DFT results

Br2 adsorbed on Cl-terminated Si(100)-(2×1) with one Cl per dimer atom (molecular adsorbate, areal density 0.85 nm⁻²) was studied in HSE06-D3//r²SCAN+rVV10 (remark: not checked against measurements), where its adsorption energy (negative if bound) equals -0.25 eV. Within HSE06 ΔSCF, an O atom (bonded to 2 Al at 1.77 to 1.94 Å, 1 Zr at 2.13 Å and 1 Hf at 2.33 Å; 0.1 Å into the amorphous Al2O3 from the interface) in a stack of (100)-oriented orthorhombic Hf0.5Zr0.5O2 on amorphous Al2O3 (remark: atoms' shifts narrowly missed their lab check; one small model of the interface; the alloy is an ordered stand-in; includes this model's interface dipole) is found to have a core-level O 1s binding-energy shift (relative to the mean line inside the orthorhombic Hf0.5Zr0.5O2) of 0.25 eV. amorphous BN (sp²-bonded) containing one interstitial Mg atom (charge 0 e, most stable site in each amorphous cell, cell-averaged) was studied in DFT (r2SCAN) (remark: this method missed its lab check; the glass is a bond-switching model), where its distance from Mg to its nearest atom equals 2.03 Å. a 5-layer stack of WS2 in AbA BcB CbC AcA CaC stacking (site order: bottom to top, uppercase = anion) was studied in rev-vdW-DF2 with spin-orbit coupling (remark: not checked against measurements), where its conduction band minimum relative to the vacuum above (at 0.53 of the way from Γ to K) equals -4.337 eV, its share of the conduction band minimum on layer 1 from the bottom equals 1 %, its share of the conduction band minimum on layer 2 from the bottom equals 7 %, its share of the conduction band minimum on layer 3 from the bottom equals 31 %, its share of the conduction band minimum on layer 4 from the bottom equals 50 % and its share of the conduction band minimum on layer 5 from the bottom equals 11 %. Rh self-diffusion in bulk Rh was studied in r²SCAN+rVV10 (remark: the same calculation in r2SCAN missed its lab check), where its formation energy of the Rh vacancy equals 1.97 eV and its formation energy of the Rh self-interstitial equals 6.83 eV. Within rev-vdW-DF2, TiCl3 on a C54 TiSi2(131) surface terminated by both Si and Ti atoms (indexed with a < b < c) (remark: this method missed its lab check on binding energies) is found to have a harmonic free energy of adsorption at 10 Pa (200 °C) of -3.01 eV, a harmonic free energy of adsorption at 10 Pa (300 °C) of -2.73 eV and a harmonic free energy of adsorption at 10 Pa (400 °C) of -2.46 eV. the C interstitial at the (-5 -3 4)/(-3 2 1) asymmetric GB (31°) of θ-CuAl2 (stability rank 50 (of 95 sites, from the most stable down) by ML interatomic potential, 0.91 solute atoms per nm² of area) was studied in DFT-PBEsol (remark: not checked against measurements), where its segregation energy from its most stable site in bulk CuAl2 (negative if bound) equals 0.27 eV. Within DFT (r2SCAN), a Zn atom (neighbours O at 1.97, 2.03, 2.07 and 2.19 Å; H at 1.86 Å; nearest metal Zn at 2.96 Å; 1.79 Å from the defect) at an O vacancy holding one H (charge +1; as H on metal; the missing O was bonded to 2 In and 2 Zn; nearest metals Zn at 1.8 Å, In at 2.2 Å, Zn at 2.6 Å, In at 3.1 Å and Ga at 3.1 Å) in non-crystalline In–Ga–Zn oxide with [In]:[Ga]:[Zn] = 3:1:1 (remark: not checked against measurements; a learned potential made the glass; without the cell's charged background, about 0.2 eV higher per unit of positive charge; with the core hole its sign may differ) is found to have an initial-state Zn 1s binding-energy shift (relative to its element's mean in the defect-free film) of 0.33 eV and an initial-state Zn 1s binding-energy shift (relative to the same atom without the defect) of 0.73 eV. O loss from adsorbed MoO2Br to give MoOBr* and O* on β-Mo2N(001) with Mo/N termination was studied in optB88-vdW//rev-vdW-DF2 (remark: the same calculation in rev-vdW-DF2 missed its lab check), where its activation barrier from the adsorbed reactant equals 0.99 eV. solid Nb(C5H15N2Si)2(NHtBu)(NtBu) (C5H15N2Si has SMILES CN(C)[N-][Si](C)(C)C) (molecular crystal, P21/c, Z = 4 (primitive cell), ordered model of the disordered structure) was studied in r²SCAN-D4//rev-vdW-DF2 (remark: the same calculation in rev-vdW-DF2 missed its lab check on differences between like compounds), where its static sublimation energy (no vibrations) equals 113.0 kJ/mol, its sublimation enthalpy at 298 K (estimated as the static energy minus 2RT) equals 108.0 kJ/mol and its D4 dispersion part of the static sublimation energy equals 85.8 kJ/mol. Within r²SCAN-D4//ωB97X-D3(BJ), the gas-phase dissociative ionization e⁻ + CdMe → Cd⁺ + CH3 + 2 e⁻ (remark: not checked against measurements) is found to have a thermochemical threshold energy at 0 K of 9.28 eV. polar orthorhombic (Pca21) ZrO2 ((111)-oriented film under -3% epitaxial (biaxial) strain, coherent polarization switching through the tetragonal phase) was studied in DFT-PBEsol (remark: the same calculation in r2SCAN+rVV10 missed its lab check; the tetragonal structure is distorted; real films switch at far lower fields), where its intrinsic coercive field from the path's steepest slope (forward) equals 10.7 MV/cm and its intrinsic coercive field from the path's steepest slope (backward) equals 10.7 MV/cm. scission of surface-bound Al(CH2CHCH2)Cl into surface-bound AlCl and CH2CHCH2 on the Al/Co termination of CoAl(110) was studied in RPBE//rev-vdW-DF2, where its activation barrier from the adsorbed reactant equals 0.19 eV. Within PBE0-D3(BJ), the gas-phase reaction S(NEtMe)2 → S(NHMe)(NEtMe) + C2H4 is found to have a magnitude of the transition state's imaginary frequency of 948 cm-1, a C-H distance in the transition state (breaking bond) of 1.747 Å, a N-C distance in the transition state (breaking bond) of 1.567 Å and a N-H distance in the transition state (forming bond) of 1.135 Å. the gas-phase electron-impact dissociative ionization MoH2F4 + e⁻ → H⁺ + MoHF4 + 2e⁻ was studied in PBE0-D3(BJ)//ωB97X-D3(BJ) (remark: not checked against measurements), where its thermochemical threshold energy at 0 K equals 15.12 eV. The 24 Zn atoms in a-InGaZnO4 (low density, 4.75 g/cc) (non-defective cell, melt-quench realization 3) was studied in HSE06 on r²SCAN geometries (remark: such values missed their lab check; a learned potential made the glass), where its mean size of the quadrupole coupling C_Q of ⁶⁷Zn (over all) equals 26.2 MHz and its mean size of the quadrupole coupling C_Q of ⁶⁷Zn (over the 22 bonded to 4 O) equals 25.8 MHz. An H atom (neighbours Zn at 1.76 Å (which has 4 O); nearest O at 2.22 and 2.44 Å) with the most spin in its sphere at interstitial H (charge 0; as H on metal; nearest metals Zn at 1.8 Å, Ga at 2.6 Å, Ga at 2.7 Å, Ga at 2.8 Å and Ga at 2.9 Å) in a-Ga-Zn-O (cation ratio Ga:Zn = 1:1) was studied in DFT (r2SCAN) (remark: a learned potential made the glass; this form is never the stable one in HSE06), where its isotropic ¹H hyperfine coupling equals 1079 MHz, its principal ¹H hyperfine value (smallest in size) equals 1074 MHz, its principal ¹H hyperfine value (middle in size) equals 1080 MHz and its principal ¹H hyperfine value (largest in size) equals 1083 MHz. Within transition-state theory on optB88-vdW//r²SCAN+rVV10, tricarbonyl(cycloheptatriene)molybdenum adsorbed on methylated amorphous SiO2 (a model of SiOCH), with 2.8 Si-CH3 and 1.4 OH per nm² (1.45 nm² cell) (remark: not checked against measurements; one patch of a glass that a learned potential made; the slab may have a lower form) is found to have a Arrhenius activation energy of molecular desorption (250 °C) of 0.88 eV, a log10 of the rate constant of molecular desorption in s⁻¹ (150 °C) of 8.0, a log10 of the rate constant of molecular desorption in s⁻¹ (250 °C) of 10.0, a log10 of the rate constant of molecular desorption in s⁻¹ (350 °C) of 11.4 and a log10 of the rate constant of molecular desorption in s⁻¹ (450 °C) of 12.3. An O atom (neighbours Zn at 1.94 Å (which has 4 O), Zn at 2.03 Å (4 O), In at 2.10 Å (6 O), Zn at 2.13 Å (4 O)) in non-crystalline In–Ga–Zn oxide with [In]:[Ga]:[Zn] = 2:1:3 (non-defective cell, melt-quench realization 2) was studied in DFT (r2SCAN) (remark: not checked against measurements; a learned potential made the glass), where its initial-state O 1s binding-energy shift (relative to its element's mean in the defect-free film) equals 0.08 eV. Rhodium at an interstitial site (Rh_i) in monoclinic HfO2 (μ_tot(q = 0) = 1 μB, μ_tot(q = -1) = 0 μB) was studied in HISS (remark: one charge is never the lowest (negative U); a lower electronic state was found; one vibration describes it poorly; the host also self-traps holes; such values missed their lab check), where its emission width at 0 K (hole capture at charge -1) equals 0.39 eV. Within PBEsol ΔSCF on r²SCAN+rVV10 geometries, a surface Al atom (bonded to 6 Ru and 3 Al, and to 2 C of the adsorbate; 0.1 Å below the adsorbate-free surface's top heavy atom) beside intact adsorbed (benzene)(1,3-cyclohexadiene)ruthenium on bare (110) face of RuAl (θ = 1.00 nm⁻²) (remark: its lab check passed, but had no case like this; partly dissociated, with a bond stretched by over 18%; at best metastable, as a reacted form is lower) is found to have a core-level Al 2p3/2 binding-energy shift (relative to the substrate's own line) of 0.50 eV. Within DFT (r2SCAN), an O vacancy with added S near the interface of amorphous HfO2 on amorphous InGaZnO4 (0.8 Å into the amorphous InGaZnO4 from interface 1) (remark: one site in one model; one charge is only metastable; the glass itself may hold the carrier; the passivant doesn't stay bonded at the defect; includes a wider rearrangement of the stack; the same calculation in HSE06 missed its lab check) is found to have a transition level above valence band of amorphous InGaZnO4 (+4/+3) of 2.06 eV. CsCl-type LiAg was studied in LAK (remark: not checked against measurements), where its product ρλ of resistivity and mean free path (constant mean free path) equals 9.51 ×10⁻¹⁶ Ω m². the gas-phase dissociation W(OMe)3 → W(OMe)2 + OCH3 was studied in ωB97M-V//ωB97X-D3(BJ) (remark: not checked against measurements; a ground state's spin is unsure), where its bond dissociation energy at 0 K equals 3.47 eV.